DFT results

formula	space group	system	method	remark	result
MgCoO<sub>3</sub>	#148	-	r2SCAN	-	net spin moment 0.20 μB per atom
CuGaCr<sub>4</sub>S<sub>8</sub>	#216	Cu<sub>i</sub><sup>×</sup>, 28-atom cell	r²SCAN+rVV10	not the ground state; doubtful: the moment doesn't fit the electron count, so bands are partly filled on this k-mesh	net spin magnetisation per cell 23.81 Bohr magnetons; largest single-site spin moment (m<sub>max</sub>) 2.879 Bohr magnetons
pyrite-type PbO2	Pa-3	Nb substituting for Pb, 1 in 16	HSE06	-	calculated HOMO-LUMO energy gap ΔE<sub>HL</sub> 0.000 eV
HfPdSb	Pnma	-	PET-MAD-S 1.6 (machine-learned potential)	-	cell volume per atom 19.3 Å^3/atom
TiPdZnAl	F-43m	neutral Ti-on-Pd antisite, 32-atom cell, from the pure elements	MACE-MPA-0 (machine-learned potential)	-	defect formation enthalpy ΔH<sub>f</sub> 1.51 eV
Ba2NbIrO6	Fm-3m	-	OFR2	-	calculated width of the largest electronic gap close to E<sub>F</sub> 1.285 eV; calculated HOMO-LUMO energy gap ΔE<sub>HL</sub> 1.285 eV
HgAlSCl(11-20) surface	#156	5.4 Å film	r2SCAN	-	surface energy per unit area 0.21 J m⁻²
VPtS<sub>4</sub>	#12	2D form, 1 layer	v2-sregTM	-	net spin moment 0.17 μB per atom
InAl<sub>3</sub>N<sub>2</sub>P<sub>2</sub>(11-20) surface	#156	5.3 Å film	r2SCAN	-	calculated VBM–CBM gap 1.24 eV
LaHfGe<sub>3</sub>(11-20) surface	#194	6.4 Å film	HSE06	-	work function 4.25 eV
Ge3N4	I41/amd	Cu substituting for Ge (4-fold site), 1 in 12	TM	doubtful: it includes the strain energy of another functional's geometry	energy of substitution 4.55 eV
CdZn<sub>7</sub>O<sub>8</sub>	#156	v<sub>Zn</sub><sup>×</sup> (site 3 of 7), 48-atom cell, from the pure elements	r2SCAN	-	defect formation enthalpy ΔH<sub>f</sub> 6.31 eV
Sc<sub>2</sub>SeS(11-20) surface	#160	9.1 Å film	r2SCAN	-	average nearest-neighbor distance ⟨d<sub>NN</sub>⟩ 2.539 Å; slab thickness between the outermost nuclei 7.744 Å; minimum distance between any two atoms 2.435 Å
InHS	#2	Cl<sub>S</sub>, 1 in 8	LDA	doubtful: it includes the strain energy of another functional's geometry	energy of substitution 0.52 eV
Zr<sub>8</sub>Ir<sub>3</sub>Rh<sub>3</sub>Co<sub>2</sub>	#8	-	r2SCAN	-	cell volume per atom 17.7 Å^3/atom
MgZr3Pt2PdIn2	Amm2	-	SevenNet-0 (machine-learned potential)	-	isotropic shear modulus μ (Hill approximation) 21.57 GPa; aggregate Young's modulus Y (VRH) 61.02 GPa; ν<sub>H</sub> 0.415; polycrystalline longitudinal sound velocity 3.925 km s⁻¹; S-wave velocity of the polycrystalline material 1.497 km s⁻¹; θ<sub>D</sub>^el 187.4 K
BaPdNiZn(11-20) surface	#160	8.6 Å film	PBEsol	-	surface energy per unit area 0.98 J m⁻²
CoNi<sub>2</sub>	-	(001)-oriented slab, about 10 Å thick, with Pt for the outermost Ni	PBEsol	-	work function 5.40 eV
Pd<sub>3</sub>Tl<sub>2</sub>Se<sub>2</sub>	#166	Te<sub>Se</sub>, 1 in 8	HSE06	-	DOS within ~0.4 eV of E<sub>F</sub> 0.403 states/eV per atom
LaY<sub>3</sub>O<sub>6</sub>	#146	-	r2SCAN	-	a 5.894 Å; cell parameter along the c axis 15.16 Å
Y<sub>2</sub>O<sub>2</sub>BrI	#99	2D form, 1 layer	r²SCAN+D3(BJ)-ATM	-	directional harmonic mean hole mass ⟨1/m<sub>h</sub>*⟩⁻¹ 0.499 m_e
La<sub>2</sub>YLuO<sub>6</sub>	#146	-	HSE06	-	a 5.930 Å; cell parameter along the c axis 15.52 Å
LaAuCu2	R3m	(11-20) surface, 8.6 Å film	HSE06	-	work function 3.56 eV
MgCu<sub>2</sub>SnSe<sub>4</sub>(1 1 0) surface	#31	10.6 Å film	HSE06	-	IP 5.55 eV
Cs<sub>2</sub>KMoCl<sub>6</sub>	#225	-	MACE-MPA-0+D3(BJ) (machine-learned potential)	-	E<sub>form</sub> -1.79 eV per atom
La4Pt3Au	Pm-3m	neutral Au vacancy, 32-atom cell	PBEsol	-	mean outward NN displacement Δr around the defect -0.033 Å; maximum change in position of a host atom 0.033 Å
Sn<sub>2</sub>SSe<sub>3</sub>	#166	2D form, 1 layer	r²SCAN+D3(BJ)	-	IP 6.43 eV
K<sub>2</sub>AgSb	#63	-	r2SCAN	-	isotropic shear modulus μ (Hill approximation) 9.90 GPa; aggregate Young's modulus Y (VRH) 25.42 GPa; ν<sub>H</sub> 0.283; polycrystalline longitudinal sound velocity 2.964 km s⁻¹; S-wave velocity of the polycrystalline material 1.629 km s⁻¹; θ<sub>D</sub>^el 166.5 K
YB2C2	I4/mcm	(101) surface, 10.6 Å film	r2SCAN	-	DOS within ~0.2 eV of E<sub>F</sub> 0.184 states/eV per atom
CaY<sub>2</sub>Pd	#123	v<sub>Ca</sub><sup>×</sup>, 32-atom cell	HSE06	-	DOS within ~0.4 eV of E<sub>F</sub> 0.807 states/eV per atom
Y5PtAu4	P4/mmm	-	MACE-MPA-0 (machine-learned potential)	-	lowest zone-center optical phonon frequency (negative if imaginary) 29.86 cm-1
LiNbO3-type ZnTiO<sub>3</sub>	-	Mg<sub>Zn</sub>, 1 in 8	r2SCAN	-	a 5.081 Å; cell parameter along the c axis 13.75 Å; ⟨d<sub>NN</sub>⟩ (dopant site, 6-fold coordination) 2.088 Å; atomic volume change ΔΩ/Ω<sub>0</sub> -0.064 %